With RPA@PBEsol//r2SCAN+rVV10, we obtain for SiCl<sub>4</sub> adsorbed on low-cristobalite SiO<sub>2</sub>(101) with a surface Si–H density of 4.9 nm⁻² (adsorbed as the whole molecule, 0.61 per square nanometre) (remark: not checked against measurements) a binding energy to the surface (negative if bound) of -0.24 eV.

Calculations on Cl<sub>2</sub>(ads) on bare α-phase Al<sub>2</sub>O<sub>3</sub>(0001) (adsorbed as the whole molecule, 0.73 per square nanometre) with r2SCAN+rVV10 (remark: not checked against measurements; at best metastable, as a reacted form is lower in r2SCAN+rVV10) yield a binding energy to the surface (negative if bound) of -0.67 eV.

Calculations on adsorbed CH<sub>3</sub>OH on Mo(110) with preadsorbed Br at 5.3 atoms/nm² (1.12 nm² surface supercell) with r2SCAN+rVV10//rev-vdW-DF2 (remark: the same calculation in rev-vdW-DF2 missed its lab check on clean surfaces; the layer rearranges into a higher form than its reference, and a lower one may exist) yield a ΔE<sub>ads</sub> (negative for stable adsorption) of -0.80 eV and a change in adsorption energy relative to the clean surface (positive = weaker binding) of 0.17 eV.

Calculations on SiH<sub>4</sub> adsorbed on amine-functionalized monoclinic HfO<sub>2</sub>(001) with bridging NH<sub>2</sub> and bridging OH at 3.8 and 3.8 per nm², respectively (adsorbed as the whole molecule, 0.95 per square nanometre) with RPA+rSE@PBEsol//r2SCAN+rVV10 (remark: not checked against measurements; the surface is metastable, as it has a lower form) yield a binding energy to the surface (negative if bound) of -0.33 eV.